PBE gives the Y-Mn-Ni-In compound YMn₄Ni₅In₂ in P4/mbm, No. 127 an E_f of -0.07 eV atom⁻¹.

revPBE gives the Hf-Al compound Hf₄Al₃ in P6/mmm, No. 191 an electronic DOS in a window of about ±0.2 eV centered on the Fermi energy of 0.416 states/eV per atom.

PBE+D4 predicts that SrO in P4/nmm has an energy relative to the P63/mmc phase of 200.6 meV/atom.

PBEsol gives HfTa2NbN4 in P-6m2 (P-6m2 order with 20% unlike pairs) an E_f of -1.45 eV atom⁻¹.

PBE gives Ta₃NbC₄ (tantalum niobium carbide) in Pm3̄m, No. 221 (under biaxial strain of +1.6% in the (001) plane) a D_calc of 12.36 g/cm^3, an average nearest-neighbor distance of 2.219 Å, a shortest Ta–neighbor distance in the first coordination shell of 2.219 Å, a longest center-to-vertex distance in the Ta coordination polyhedron of 2.275 Å and a lattice strain perpendicular to the (001) planes of -0.903 %.

PBE predicts that HfMoN₂ (hafnium molybdenum nitride) in P6̄m2, No. 187 (under biaxial strain of +1.2% in the (112̄0) plane) has a calculated electronic band gap of 0.00 eV.

r2SCANh predicts that Sn₂Si₃Ge₅ in R3m, No. 160 (remark: doubtful: the step to a band edge, which was taken from another method's bands, may not hold here) has a calculated electronic band gap of 0.28 eV.

r2SCAN gives Y₂ScInN₄ (yttrium scandium indium nitride) in Cm, No. 8 an E_f of -1.47 eV atom⁻¹.